Computed values

Calculations on Mn5Ni in Amm2 with MEAM (force field) yield a min. optical phonon freq. at Γ (imag. as negative) of 85.38 cm⁻¹.

Calculations on Ga2In in I4/mmm, no. 139 (+2% uniaxial strain along [100]) with DFT-PBEsol yield a calculated energy gap of 0.0 eV.

With DFT (r2SCAN), we obtain for ordered BaS0.25Se0.75 in R-3m, no. 166 a volume per atom of 36 Å³/atom.

Calculations on ordered GeSe0.75Te0.25 in Pm, no. 6 with r2SCAN+rVV10 yield a direction-averaged hole mass mh (harmonic mean) of 0.363 mₑ.

With AM05, we obtain for Sn2NiAg5 in R3m, no. 160 an average DOS within approximately ±0.2 eV of the Fermi level of 0.356 states/eV per atom.

With DFT (r2SCAN), we obtain for VTiO4 in I-4m2, no. 119 (+1.5% biaxial strain in the (001) plane) an ε⊥ (normal to the (001) plane) of -2.129 %.

With DFT (r2SCAN), we obtain for GaNiPdTi in F-43m, no. 216 a bulk modulus of 177 GPa.

Calculations on LuY7C3N in R3m, no. 160 with DFT (r2SCAN) yield an average DOS within approximately ±0.4 eV of the Fermi level of 0.669 states/eV per atom.

Calculations on Hg3MgS2Se2 in R3m, no. 160 (-2% biaxial strain in the (0001) plane) with DFT (r2SCAN) yield an ε⊥ (normal to the (0001) plane) of 1.876 %.

Calculations on BeCd6S7 in R3m with DFT (r2SCAN) yield a volume per atom of 24 Å³/atom.

Calculations on C3H5N3O8 in Cmc21, no. 36 (-0.5% biaxial strain in the (001) plane) with DFT (LDA) yield a calculated minimum direct band gap of 3.551 eV.

With DFT (r2SCAN), we obtain for Al4NiCuRu2 in P4mm, no. 99 a D_calc of 6.981 g/cm³, a mean nearest-neighbor separation of 2.518 Å, a unit cell dimension a of 3.008 Å, a unit cell dimension c of 11.36 Å and a mean distance between the copper site and the 14 closest atoms of 2.729 Å.

With PET-OMat-S (machine-learned potential), we obtain for NbCr4Mo5 in P4/mmm a bulk modulus of 229 GPa.

With hybrid DFT (HSE06), we obtain for AuSrO2 in C2/m, no. 12 (-0.5% uniaxial strain along [010]) an average electron effective mass of 0.54 mₑ.

Calculations on CH2P4 in P1, no. 1 with DFT (LDA) yield a calculated minimum direct band gap of 1.722 eV.

With mTASK, we obtain for Cr5Fe3 in Cmmm (remark: doubtful) an average DOS within approximately ±0.2 eV of the Fermi level of 0.718 states/eV per atom, a spin polarization P close to the Fermi level of -22.10 % and a largest local spin magnetic moment μ_spin of 3.262 μ_B.

With hybrid DFT (HSE06), we obtain for CaCoRh4P2 in Immm an average DOS within approximately ±0.2 eV of the Fermi level of 0.394 states/eV per atom.

Calculations on CdPt3Mg4 in P4/mmm, no. 123 with hybrid DFT (HSE06) (remark: doubtful: it includes the strain energy of another functional's geometry) yield an E_f of -0.8 eV/atom.

Calculations on Cu2CdO3 in Pmmn, no. 59 with MACE-MPA-0 (machine-learned potential) yield an E_f of -0.8 eV/atom.

Calculations on TiCu2Sr2Se5 in C2/m, no. 12 with DFT (r2SCAN) yield a volume per atom of 23 Å³/atom.

Calculations on SnTiS4 in P-4m2, no. 115 with hybrid DFT (HSE06) yield a calculated energy gap of 1.2 eV.

With PBEsol+DMFT, we obtain for AlFe2Re in F-43m, no. 216 a maximum dynamically screened moment of a d shell in the paramagnetic state of 2.064 μ_B and a largest instantaneous d-shell magnetic moment of 2.454 μ_B.

Calculations on Ga6NP4As in P3m1, no. 156 with DFT-PBEsol yield a calculated energy gap of 0.0 eV.

Calculations on Ta3NbFe4Co4Ga4 in P-43m (-1.5% biaxial strain in the (111) plane) with DFT-PBEsol yield a total magnetic moment per atom of 0.3 Bohr magnetons per atom.

With MACE-MPA-0 (machine-learned potential), we obtain for Tl5FeY in I4/mmm, no. 139 a bulk modulus of 41 GPa.

With hybrid DFT (HSE06), we obtain for Ga2FeCe in Cmcm, no. 63 (remark: doubtful: it relaxed to a cell whose proportions differ from the given one's by over 8%) an average DOS within approximately ±0.2 eV of the Fermi level of 0.465 states/eV per atom.

Calculations on Pd4Cu3Sn2 in C2/m (+1% biaxial strain in the (100) plane) with HISS yield a volume per atom of 15 Å³/atom.

Calculations on half-Heusler BiNiY (-1% biaxial strain in the (001) plane) with HSEsol yield a calculated energy gap of 0.3 eV.

Calculations on TaNbSe8 in P422 with AM05 yield a volume per atom of 22 Å³/atom.

With hybrid DFT (HSE06), we obtain for SrHOF in P63mc, no. 186 (+4.5% shear strain between [1-100] and [11-20]) a calculated minimum direct band gap of 6.600 eV, a strain energy Es of 1.841 meV/atom and a shear stress of 0.951 GPa.

With PET-OMAD-S (machine-learned potential), we obtain for MgPb4SSe4 in I4/m a G_Hill of 24.37 GPa, an aggregate Young's modulus Y (VRH) of 62.82 GPa, an elastic constant C11 of 108.5 GPa, an elastic constant C12 of 31.07 GPa, an elastic constant C13 of 11.23 GPa and an elastic constant C33 of 122.5 GPa.

Calculations on Ga3Co4Fe in Pmmm, no. 47 with DFT (r2SCAN) (remark: doubtful) yield an average DOS within approximately ±0.2 eV of the Fermi level of 0.357 states/eV per atom, a spin polarization P close to the Fermi level of 36.78 % and a largest local spin magnetic moment μ_spin of 3.061 μ_B.